First-principles data

[r2SCAN+U] Pa2O5 (P63/mmc, hexagonal), NM calculation: modulus of rigidity = 69.5 GPa, Young's modulus = 187 GPa
[r²SCAN] Sm2MoSiO8 (I-4, tetragonal): ρ = 6.23 g/cm^3
[a study of an altermagnet's splitting in HSE06 (with r2SCAN+U's k-mesh correction)] NaFeF4 (I41md): mean altermagnetic spin-splitting energy calculated with the HSE06 hybrid functional = 0.057 eV
[r²SCAN] LaZrZn7 (R-3m): computed band-gap energy = 0.0 eV
[optB86b-vdW] Cs3Cl2 (R-3m, rhombohedral): net magnetic moment μ = 0.0 Bohr magnetons per atom
[r2SCAN+rVV10] VO(PO4) (P-1, triclinic): bulk modulus B = 60 GPa
[r2SCAN+D4] LuO(OH) (P63mc): net magnetic moment μ = 0.0 Bohr magnetons per atom
[r²SCAN] Ti2TaC2 (P63mc): volume = 12 Å3/atom